According to DFT-PBE, Ca2La3Al2Si8 (#71) has a net magnetization of 0.00 μB/atom.

At the DFT-r2SCAN level, AcPdP (I41md) shows a net magnetization of 0.00 μB/atom.